{"compound": "orthorhombic F3KNO3Sb", "space_group": "Pbca", "method": "r2SCAN shifted to the HSE06 gap", "static refractive index n(0)": 1.63, "optical dielectric constant": 2.67, "index of refraction n for 589 nm light": 1.66, "long-wavelength refractive-index anisotropy": 0.021, "birefringence Δn at 589 nm": 0.026, "Abbe coefficient": 31}
{"compound": "tetragonal NiY5Zn4", "space_group": "P4/mmm", "method": "DFT-r2SCAN", "remark": "metallic, and in good metals electrons carry most of the heat", "bulk/shear modulus ratio": 1.94, "v_l [km/s]": 4.48, "shear wave velocity [km/s]": 2.48, "average acoustic velocity [km/s]": 2.76, "Debye temperature [K]": 294, "minimum lattice thermal conductivity [W/(m K)]": 0.67}